DFT results

With PET-OMAD-S (machine-learned potential), we obtain for the (001) surface of WMo2Si6 in C222 (6.6 Å film) a surface energy of 1.96 J/m2.
Calculations on the (100) surface of AlSb in I-4m2 (5.5 Å film) with PBE yield a surface energy of 0.22 J/m2.
With PBE+D3, we obtain for the (100) surface of GaB2As3 in Imm2 (3.6 Å film) (remark: doubtful: it includes the strain energy of another functional's geometry) a surface energy of 0.85 J/m2.
With PBEsol, we obtain for the (001) bcc In surface (5.6 Å film) a surface energy of 0.54 J/m2. Measurements on In (I4/mmm) find a mean surface energy of 0.63 J/m² (generally measured just below melting point).
With PET-OMat-S+D3(BJ) (machine-learned potential), we obtain for the (100) Ga$_{3}$PAsSb surface in Imm2, No. 44 (4.0 Å film) a surface energy of 0.66 J/m2.
Calculations on the (001) Li$_{2}$HOI surface in Pnma, No. 62 (13.2 Å film) with SevenNet-l3i5 (machine-learned potential) yield a surface energy of 0.21 J/m2.
Calculations on the (100) SnCs$_{2}$BrCl$_{5}$ surface in I4mm, No. 107 (3.7 Å film) with PET-OMat-S (machine-learned potential) yield a surface energy of 0.08 J/m2.
With PBE, we obtain for the (100) surface of TaNbN2 in Imm2 (4.4 Å film) a surface energy of 2.98 J/m2.
Calculations on the (110) CsCl-type MnNi surface (10.1 Å film) with PBEsol yield a surface energy of 2.05 J/m2.
Calculations on the (11$\bar{2}$0) wurtzite GaSb surface in P6$_{3}$mc, No. 186 (10.8 Å film) with SevenNet-l3i5 (machine-learned potential) yield a surface energy of 0.39 J/m2.
With PBEsol, we obtain for the (010) ordered Sb$_{2}$Se$_{1.5}$Te$_{1.5}$ surface in C2/m, No. 12 (6.2 Å film) a surface energy of 0.50 J/m2.
Calculations on the (110) chalcopyrite GaAgSe$_{2}$ surface in I$\bar{4}$2d, No. 122 (8.4 Å film) with PBEsol+D3 (remark: doubtful: it includes the strain energy of another functional's geometry) yield a surface energy of 0.55 J/m2.
Calculations on the (110) MnVN surface in I4$_{1}$md, No. 109 (4.2 Å film) with PBE (remark: doubtful) yield a surface energy of 2.15 J/m2.
Calculations on the (11$\bar{2}$0) ordered Mg$_{0.5}$Zn$_{0.5}$O surface in R3m, No. 160 (9.8 Å film) with PBE yield a surface energy of 1.10 J/m2.
With PBEsol, we obtain for the (110) surface of Co3Pd2 in I4/mmm (3.7 Å film) a surface energy of 2.22 J/m2.
With PBEsol, we obtain for the (11$\bar{2}$0) CuNi surface in P$\bar{6}$m2, No. 187 (4.9 Å film) a surface energy of 2.39 J/m2.
Calculations on the (10-10) surface of wurtzite InN in P63mc (12.4 Å film) with PET-OMat-S (machine-learned potential) yield a surface energy of 1.19 J/m2.
With PBE+D3, we obtain for the (010) surface of SbPO4 in P21/m (14.6 Å film) (remark: doubtful: it includes the strain energy of another functional's geometry) a surface energy of 0.39 J/m2.
With LDA, we obtain for the (001) C11b MoSi$_{2}$ surface (11.7 Å film) (remark: doubtful: it includes the strain energy of another functional's geometry) a surface energy of 2.72 J/m2.
With PBE, we obtain for the (001) Mo$_{2}$W$_{3}$Nb$_{2}$ surface in C2/m, No. 12 (14.0 Å film) (remark: doubtful: it includes the strain energy of another functional's geometry) a surface energy of 3.56 J/m2.
Calculations on the (100) beta-Ga$_{2}$O$_{3}$ surface (17.9 Å film) with PET-MAD-S 1.6 (machine-learned potential) yield a surface energy of 0.66 J/m2.
With PBE, we obtain for the (0001) surface of CaMg2Sb2 in P-3m1 (15.2 Å film) a surface energy of 0.51 J/m2.
With PBEsol, we obtain for the (110) AlAs surface (14.2 Å film) a surface energy of 0.82 J/m2.
With r²SCAN, we obtain for the (11$\bar{2}$0) Sn$_{2}$CuCoNb$_{2}$ surface in P3m1, No. 156 (8.7 Å film) (remark: doubtful: it includes the strain energy of another functional's geometry) a surface energy of 1.51 J/m2.
Calculations on the (110) GaAs surface (10.1 Å film) with PBEsol+D3(BJ) (remark: doubtful: it includes the strain energy of another functional's geometry) yield a surface energy of 1.01 J/m2. When the (110) surface of GaAs (F-43m) is measured, the surface energy is 0.87 J/m² ((110) face, fracture energy, fracture experiments).
With revPBE, we obtain for the (11-20) surface of Ga3AsSb2 in P3m1 (8.6 Å film) (remark: doubtful: it includes the strain energy of another functional's geometry) a surface energy of 0.37 J/m2.
Calculations on the (010) surface of PtPdTe4 in P21/c (9.9 Å film) with PET-OMAD-S (machine-learned potential) yield a surface energy of 0.34 J/m2.
With r²SCAN, we obtain for the (100) CuBiSeO surface in P4/nmm, No. 129 (5.8 Å film) a surface energy of 0.61 J/m2.
Calculations on the (100) NbTaO$_{5}$ surface in Pmn2$_{1}$, No. 31 (3.9 Å film) with CHGNet 0.3.0 (machine-learned potential) yield a surface energy of 0.44 J/m2.
With PBE, we obtain for the (100) surface of InTaO2S2 in Cmmm (6.8 Å film) a surface energy of 0.59 J/m2.
With PBEsol, we obtain for the (100) CaBe2Ge2-type Ni$_{2}$LaAs$_{2}$ surface (6.3 Å film) a surface energy of 1.17 J/m2.
Calculations on the (100) TiSiO$_{4}$ surface in Cmmm, No. 65 (9.5 Å film) with revTPSS (remark: doubtful: it includes the strain energy of another functional's geometry) yield a surface energy of 0.94 J/m2.